Relaxed structures from a DFT study of interstitial Ge at the Lomer edge dislocation in Si (Fd-3m)

They can include metastable forms and reference structures, such as a clean host or a free molecule. Learned potentials proposed many of the starting structures, and made any amorphous part.

The defect in the dipole's cell (GeSi560, charge -1, net moment 1 μB), relaxed in r2SCAN:
561
Lattice="19.118 -19.3038 -1.9265 19.1181 19.3038 1.9234 0 0 15.3992" pbc="T T T"
Si 19.205 -17.235 -0.004
Si 21.22 -15.852 -0.003
Si 17.391 -15.833 -0.003
Si 15.886 -11.683 0.002
Si 19.625 -11.732 -0.002
Si 23.47 -11.715 -0.001
Si 12.123 -11.559 0.001
Si 10.193 -10.291 0
Si 14.044 -10.293 0
Si 17.774 -10.318 0
Si 21.547 -10.335 -0.002
Si 25.449 -10.346 0
Si 8.275 -6.466 0
Si 12.113 -6.466 -0.001
Si 15.821 -6.305 -0.001
Si 19.523 -6.185 -0.002
Si 23.388 -6.155 -0.004
Si 27.351 -6.009 0.004
Si 31.28 -6.021 0
Si 10.194 -5.23 -0.001
Si 6.493 -5.015 -0.001
Si 13.894 -5.016 -0.001
Si 17.57 -4.807 -0.001
Si 21.384 -4.793 -0.001
Si 25.276 -4.726 -0.002
Si 33.345 -4.729 -0.002
Si 29.316 -4.546 0.01
Si 9.002 -1.234 -0.001
Si 11.383 -1.235 -0.001
Si 5.414 -0.753 0
Si 14.968 -0.753 -0.002
Si 1.545 -0.697 -0.001
Si 18.835 -0.694 -0.002
Si 35.908 -0.655 -0.004
Si 22.706 -0.65 -0.002
Si 26.639 -0.508 -0.019
Si 31.961 -0.538 0
Si 18.865 -18.579 1.921
Si 17.577 -14.48 1.924
Si 21.396 -14.482 1.923
Si 19.527 -13.099 1.923
Si 23.395 -13.119 1.923
Si 15.812 -12.999 1.927
Si 10.194 -9.01 1.924
Si 14.046 -9.008 1.924
Si 17.778 -8.979 1.924
Si 21.548 -8.944 1.923
Si 25.454 -8.909 1.926
Si 29.32 -8.905 1.924
Si 8.265 -7.742 1.924
Si 12.124 -7.743 1.924
Si 15.888 -7.618 1.924
Si 19.62 -7.554 1.923
Si 23.463 -7.555 1.924
Si 27.383 -7.452 1.933
Si 10.192 -3.984 1.924
Si 6.586 -3.713 1.924
Si 13.8 -3.715 1.924
Si 17.376 -3.449 1.923
Si 21.194 -3.421 1.924
Si 25.116 -3.343 1.927
Si 33.489 -3.336 1.924
Si 8.505 -2.468 1.923
Si 11.88 -2.469 1.924
Si 4.993 -2.087 1.925
Si 15.39 -2.086 1.924
Si 19.178 -2.037 1.924
Si 23.028 -2 1.927
Si 35.587 -2.009 1.922
Si 31.595 -1.89 1.929
Si 7.939 1.91 1.924
Si 12.437 1.909 1.923
Si 3.943 2.036 1.924
Si 16.43 2.038 1.922
Si 20.282 2.075 1.921
Si 34.526 2.108 1.923
Si 24.021 2.183 1.875
Si 27.599 2.473 1.937
Si 30.994 2.45 1.943
Si 10.188 3.127 1.924
Si 6.046 3.359 1.924
Si 14.329 3.358 1.923
Si 18.272 3.451 1.923
Si 22.059 3.524 1.899
Si 25.686 3.737 1.917
Si 32.909 3.713 1.925
Si 29.303 3.973 1.93
Si 8.257 7.504 1.924
Si 12.128 7.5 1.923
Si 16.039 7.576 1.917
Si 19.871 7.583 1.919
Si 23.611 7.632 1.922
Si 27.38 7.748 1.924
Si 10.193 8.949 1.925
Si 14.065 8.937 1.914
Si 17.953 8.97 1.92
Si 21.724 8.994 1.921
Si 25.458 9.014 1.922
Si 23.684 13.002 1.923
Si 16.116 13.149 1.924
Si 19.981 13.12 1.924
Si 18.119 14.509 1.924
Si 21.934 14.497 1.924
Si 29.356 -3.103 1.957
Ge 27.025 -1.859 1.962
Si 19.202 -17.236 3.849
Si 21.218 -15.853 3.848
Si 17.386 -15.835 3.848
Si 15.887 -11.681 3.849
Si 19.626 -11.731 3.848
Si 23.47 -11.716 3.848
Si 12.122 -11.559 3.848
Si 10.192 -10.291 3.849
Si 14.044 -10.293 3.848
Si 17.776 -10.316 3.849
Si 21.547 -10.334 3.848
Si 25.449 -10.349 3.848
Si 8.278 -6.467 3.849
Si 12.114 -6.467 3.848
Si 15.821 -6.304 3.848
Si 19.523 -6.185 3.848
Si 31.34 -6.072 3.823
Si 10.195 -5.231 3.849
Si 6.498 -5.015 3.849
Si 13.894 -5.016 3.848
Si 17.568 -4.805 3.849
Si 33.394 -4.743 3.844
Si 29.416 -4.622 3.834
Si 9.002 -1.235 3.848
Si 11.381 -1.236 3.849
Si 5.42 -0.752 3.849
Si 14.957 -0.752 3.848
Si 1.557 -0.695 3.848
Si 18.813 -0.69 3.846
Si 35.93 -0.652 3.843
Si 22.663 -0.64 3.844
Si 26.423 -0.383 3.818
Si 7.55 0.559 3.849
Si 12.829 0.559 3.849
Si 3.614 0.683 3.849
Si 16.758 0.687 3.847
Si 20.617 0.731 3.848
Si 34.11 0.772 3.844
Si 24.379 0.896 3.794
Si 10.189 4.589 3.849
Si 6.17 4.758 3.849
Si 14.208 4.756 3.848
Si 18.099 4.823 3.847
Si 21.899 4.853 3.844
Si 25.599 5.028 3.849
Si 29.306 5.229 3.849
Si 8.23 6.055 3.849
Si 12.15 6.053 3.848
Si 16.102 6.181 3.847
Si 19.955 6.223 3.846
Si 23.674 6.321 3.848
Si 27.388 6.471 3.848
Si 31.225 6.467 3.848
Si 21.729 10.328 3.846
Si 25.46 10.298 3.847
Si 14.079 10.361 3.835
Si 17.964 10.356 3.844
Si 16.053 11.737 3.841
Si 19.889 11.749 3.846
Si 23.619 11.687 3.847
Si 12.167 11.807 3.833
Si 18.307 15.879 3.848
Si 22.127 15.855 3.848
Si 20.32 17.263 3.848
Si 23.39 -6.156 3.85
Si 27.376 -6.003 3.863
Si 21.381 -4.789 3.851
Si 25.279 -4.727 3.852
Si 31.998 -0.563 3.862
Si 28.091 1.214 3.863
Si 30.471 1.183 3.856
Si 33.003 5.01 3.853
Si 18.864 -18.579 5.777
Si 17.577 -14.479 5.773
Si 21.396 -14.482 5.773
Si 19.528 -13.099 5.773
Si 23.396 -13.12 5.773
Si 15.813 -12.999 5.77
Si 10.194 -9.009 5.773
Si 14.047 -9.007 5.773
Si 17.778 -8.979 5.773
Si 21.548 -8.944 5.774
Si 25.452 -8.913 5.773
Si 29.322 -8.908 5.773
Si 8.265 -7.741 5.774
Si 12.124 -7.742 5.773
Si 15.889 -7.617 5.773
Si 19.621 -7.553 5.774
Si 23.464 -7.556 5.775
Si 27.383 -7.465 5.772
Si 10.195 -3.986 5.774
Si 6.597 -3.716 5.774
Si 13.794 -3.716 5.774
Si 17.356 -3.45 5.774
Si 21.144 -3.417 5.774
Si 33.689 -3.368 5.772
Si 25.003 -3.346 5.773
Si 29.819 -3.297 5.773
Si 8.511 -2.469 5.774
Si 11.878 -2.468 5.774
Si 5.012 -2.086 5.775
Si 15.378 -2.085 5.774
Si 19.147 -2.033 5.774
Si 22.962 -1.999 5.774
Si 31.84 -1.981 5.773
Si 35.698 -2.014 5.772
Si 26.537 -1.617 5.784
Si 28.803 -1.234 5.787
Si 7.939 1.91 5.774
Si 12.437 1.91 5.774
Si 3.942 2.036 5.775
Si 16.429 2.039 5.774
Si 20.279 2.077 5.774
Si 34.522 2.103 5.772
Si 24.031 2.162 5.777
Si 30.965 2.437 5.774
Si 27.609 2.471 5.776
Si 10.188 3.128 5.774
Si 6.045 3.359 5.774
Si 14.329 3.359 5.774
Si 18.269 3.455 5.774
Si 22.068 3.51 5.775
Si 25.688 3.725 5.774
Si 32.891 3.694 5.772
Si 29.3 3.983 5.775
Si 8.258 7.503 5.774
Si 12.13 7.499 5.774
Si 16.036 7.58 5.773
Si 19.869 7.584 5.773
Si 23.61 7.633 5.773
Si 27.379 7.747 5.773
Si 10.197 8.946 5.774
Si 14.063 8.943 5.772
Si 17.951 8.973 5.773
Si 21.723 8.996 5.773
Si 25.458 9.014 5.773
Si 23.691 12.999 5.771
Si 16.147 13.132 5.765
Si 19.997 13.115 5.77
Si 18.142 14.506 5.772
Si 21.945 14.497 5.773
Si 19.205 -17.235 7.7
Si 21.22 -15.852 7.699
Si 17.391 -15.833 7.7
Si 15.886 -11.683 7.695
Si 19.625 -11.731 7.698
Si 23.47 -11.716 7.698
Si 12.124 -11.557 7.696
Si 10.193 -10.29 7.698
Si 14.045 -10.291 7.698
Si 17.775 -10.317 7.697
Si 21.547 -10.335 7.698
Si 25.449 -10.349 7.698
Si 8.278 -6.467 7.7
Si 12.114 -6.467 7.699
Si 15.821 -6.305 7.7
Si 19.523 -6.185 7.699
Si 23.392 -6.151 7.699
Si 31.335 -6.067 7.726
Si 27.375 -6.003 7.681
Si 10.196 -5.23 7.699
Si 6.498 -5.015 7.7
Si 13.895 -5.016 7.699
Si 17.568 -4.806 7.698
Si 21.381 -4.789 7.696
Si 25.283 -4.721 7.696
Si 33.391 -4.741 7.702
Si 29.408 -4.615 7.716
Si 9.002 -1.235 7.7
Si 11.381 -1.236 7.7
Si 5.42 -0.752 7.701
Si 14.958 -0.752 7.7
Si 1.557 -0.695 7.702
Si 18.814 -0.69 7.702
Si 35.93 -0.653 7.701
Si 22.664 -0.639 7.705
Si 31.997 -0.563 7.684
Si 7.55 0.559 7.7
Si 12.829 0.559 7.7
Si 3.614 0.682 7.701
Si 16.759 0.687 7.7
Si 20.617 0.733 7.7
Si 34.11 0.771 7.699
Si 28.091 1.207 7.686
Si 30.472 1.184 7.693
Si 10.19 4.589 7.7
Si 6.17 4.757 7.699
Si 14.208 4.756 7.7
Si 18.099 4.824 7.7
Si 21.898 4.854 7.704
Si 25.598 5.029 7.698
Si 33.003 5.011 7.691
Si 29.307 5.232 7.698
Si 8.23 6.055 7.7
Si 12.151 6.053 7.7
Si 16.102 6.181 7.7
Si 19.955 6.225 7.701
Si 23.674 6.322 7.698
Si 27.388 6.471 7.697
Si 31.226 6.469 7.697
Si 21.728 10.33 7.698
Si 25.46 10.299 7.697
Si 14.072 10.373 7.7
Si 17.962 10.36 7.7
Si 16.05 11.745 7.7
Si 23.619 11.689 7.698
Si 12.156 11.822 7.701
Si 19.887 11.753 7.699
Si 18.385 15.869 7.699
Si 22.159 15.851 7.699
Si 20.365 17.262 7.698
Si 26.428 -0.403 7.765
Si 24.385 0.891 7.758
Si 18.853 -18.581 9.624
Si 17.579 -14.478 9.624
Si 21.397 -14.482 9.624
Si 19.529 -13.098 9.623
Si 23.396 -13.119 9.623
Si 15.818 -12.993 9.623
Si 10.195 -9.009 9.623
Si 14.047 -9.008 9.624
Si 17.777 -8.98 9.623
Si 21.548 -8.943 9.623
Si 25.454 -8.908 9.62
Si 29.319 -8.904 9.622
Si 8.266 -7.741 9.625
Si 12.125 -7.742 9.624
Si 15.888 -7.619 9.624
Si 19.619 -7.555 9.623
Si 23.464 -7.554 9.622
Si 27.382 -7.451 9.612
Si 10.193 -3.984 9.624
Si 6.585 -3.714 9.625
Si 13.801 -3.715 9.624
Si 17.378 -3.449 9.624
Si 21.199 -3.421 9.623
Si 25.143 -3.322 9.619
Si 33.479 -3.333 9.621
Si 29.315 -3.081 9.587
Si 8.505 -2.468 9.624
Si 11.88 -2.469 9.625
Si 4.992 -2.087 9.625
Si 15.392 -2.087 9.623
Si 19.182 -2.037 9.623
Si 23.035 -2 9.62
Si 35.582 -2.009 9.622
Si 27.012 -1.854 9.587
Si 31.581 -1.888 9.616
Si 7.94 1.91 9.625
Si 12.438 1.909 9.625
Si 3.943 2.036 9.626
Si 16.43 2.039 9.626
Si 20.281 2.077 9.627
Si 34.526 2.108 9.62
Si 27.6 2.475 9.607
Si 30.995 2.451 9.604
Si 10.189 3.127 9.625
Si 6.046 3.359 9.625
Si 14.33 3.359 9.626
Si 18.27 3.454 9.626
Si 22.058 3.525 9.648
Si 25.686 3.737 9.629
Si 32.91 3.714 9.62
Si 29.305 3.975 9.616
Si 8.258 7.503 9.625
Si 12.129 7.5 9.625
Si 16.036 7.581 9.626
Si 19.869 7.586 9.627
Si 23.61 7.634 9.623
Si 27.38 7.749 9.621
Si 10.196 8.946 9.625
Si 14.063 8.943 9.628
Si 17.951 8.974 9.627
Si 21.723 8.996 9.624
Si 25.458 9.016 9.623
Si 23.691 12.999 9.624
Si 16.144 13.135 9.633
Si 19.996 13.116 9.627
Si 18.141 14.507 9.625
Si 21.945 14.497 9.624
Si 24.02 2.183 9.671
Si 19.2 -17.237 11.548
Si 21.217 -15.853 11.548
Si 17.387 -15.834 11.548
Si 15.888 -11.68 11.549
Si 19.626 -11.731 11.548
Si 23.471 -11.714 11.547
Si 12.123 -11.56 11.549
Si 10.196 -10.288 11.549
Si 14.044 -10.293 11.549
Si 17.776 -10.316 11.549
Si 21.547 -10.335 11.547
Si 25.45 -10.345 11.546
Si 8.275 -6.466 11.549
Si 12.113 -6.467 11.549
Si 15.822 -6.305 11.549
Si 19.523 -6.186 11.548
Si 23.39 -6.151 11.547
Si 27.35 -6.009 11.543
Si 31.276 -6.017 11.543
Si 10.194 -5.23 11.549
Si 6.493 -5.015 11.55
Si 13.895 -5.017 11.549
Si 17.571 -4.807 11.548
Si 21.385 -4.793 11.547
Si 25.28 -4.72 11.545
Si 33.343 -4.728 11.547
Si 29.309 -4.54 11.53
Si 9.002 -1.234 11.549
Si 11.383 -1.236 11.55
Si 14.968 -0.754 11.549
Si 18.836 -0.695 11.549
Si 35.907 -0.655 11.547
Si 22.706 -0.65 11.547
Si 26.643 -0.527 11.533
Si 31.96 -0.537 11.543
Si 7.547 0.558 11.55
Si 12.834 0.557 11.549
Si 16.772 0.683 11.549
Si 20.643 0.728 11.547
Si 24.503 0.797 11.547
Si 34.096 0.775 11.545
Si 30.492 1.246 11.544
Si 28.106 1.257 11.54
Si 6.17 4.758 11.55
Si 25.6 5.04 11.549
Si 33.01 5.019 11.543
Si 29.311 5.233 11.537
Si 8.23 6.055 11.55
Si 27.393 6.476 11.547
Si 31.229 6.472 11.544
Si 21.729 10.331 11.549
Si 25.462 10.299 11.548
Si 23.62 11.688 11.549
Si 18.304 15.88 11.549
Si 22.126 15.855 11.549
Si 20.318 17.263 11.549
Si 5.414 -0.753 11.55
Si 1.545 -0.697 11.55
Si 3.607 0.681 11.55
Si 10.19 4.59 11.55
Si 14.208 4.757 11.551
Si 18.099 4.824 11.551
Si 21.893 4.863 11.566
Si 12.15 6.053 11.551
Si 16.103 6.181 11.552
Si 19.95 6.231 11.558
Si 23.672 6.327 11.551
Si 14.077 10.363 11.563
Si 17.961 10.36 11.553
Si 16.051 11.74 11.556
Si 12.165 11.808 11.566
Si 19.888 11.751 11.551
Si 18.853 -18.581 13.473
Si 17.579 -14.478 13.472
Si 21.397 -14.481 13.472
Si 19.529 -13.098 13.472
Si 23.397 -13.117 13.472
Si 15.818 -12.994 13.474
Si 10.194 -9.009 13.475
Si 14.046 -9.008 13.474
Si 17.777 -8.98 13.474
Si 21.546 -8.945 13.472
Si 25.449 -8.911 13.473
Si 29.311 -8.903 13.472
Si 8.264 -7.741 13.474
Si 12.124 -7.742 13.474
Si 15.888 -7.619 13.474
Si 19.619 -7.555 13.473
Si 23.462 -7.556 13.471
Si 27.375 -7.455 13.473
Si 10.193 -3.984 13.474
Si 6.584 -3.713 13.474
Si 13.802 -3.714 13.474
Si 17.382 -3.449 13.473
Si 21.206 -3.422 13.473
Si 25.153 -3.325 13.473
Si 33.466 -3.331 13.472
Si 29.309 -3.093 13.472
Si 8.505 -2.468 13.474
Si 11.881 -2.469 13.474
Si 4.989 -2.088 13.475
Si 15.395 -2.088 13.473
Si 19.188 -2.039 13.473
Si 23.045 -2.003 13.472
Si 35.573 -2.009 13.472
Si 27.041 -1.87 13.465
Si 31.57 -1.884 13.472
Si 7.939 1.909 13.474
Si 12.441 1.908 13.474
Si 3.94 2.035 13.474
Si 16.439 2.036 13.473
Si 20.296 2.07 13.472
Si 24.082 2.126 13.47
Si 34.519 2.106 13.471
Si 27.616 2.488 13.468
Si 30.991 2.474 13.472
Si 10.189 3.126 13.474
Si 6.045 3.358 13.474
Si 14.334 3.357 13.474
Si 18.281 3.449 13.473
Si 22.096 3.488 13.472
Si 25.694 3.735 13.471
Si 32.913 3.721 13.471
Si 29.309 3.999 13.47
Si 8.257 7.505 13.474
Si 12.127 7.501 13.475
Si 16.037 7.577 13.48
Si 19.861 7.596 13.475
Si 23.61 7.64 13.473
Si 27.385 7.749 13.473
Si 10.192 8.95 13.474
Si 14.064 8.937 13.483
Si 17.946 8.979 13.477
Si 21.721 8.999 13.474
Si 25.461 9.015 13.473
Si 23.684 13.002 13.473
Si 16.115 13.149 13.475
Si 19.98 13.12 13.474
Si 18.118 14.509 13.474
Si 21.933 14.498 13.474
Si 7.547 0.558 15.399
Si 12.834 0.558 15.398
Si 3.608 0.681 15.399
Si 16.772 0.683 15.398
Si 20.643 0.728 15.398
Si 24.499 0.801 15.393
Si 34.096 0.775 15.397
Si 30.493 1.246 15.401
Si 28.108 1.265 15.398
Si 10.189 4.589 15.398
Si 6.17 4.758 15.398
Si 14.208 4.756 15.398
Si 18.103 4.818 15.396
Si 21.895 4.861 15.379
Si 25.601 5.038 15.395
Si 33.01 5.018 15.4
Si 29.31 5.23 15.407
Si 8.23 6.055 15.398
Si 12.149 6.052 15.398
Si 16.108 6.172 15.398
Si 19.953 6.227 15.389
Si 23.673 6.325 15.394
Si 27.394 6.474 15.398
Si 31.228 6.469 15.398
Si 21.724 10.333 15.399
Si 25.459 10.3 15.398
Si 14.057 10.384 15.398
Si 17.952 10.366 15.4
Si 16.038 11.75 15.399
Si 23.616 11.689 15.398
Si 12.133 11.842 15.397
Si 19.881 11.754 15.399
Si 18.296 15.88 15.399
Si 22.121 15.855 15.398
Si 20.313 17.262 15.398
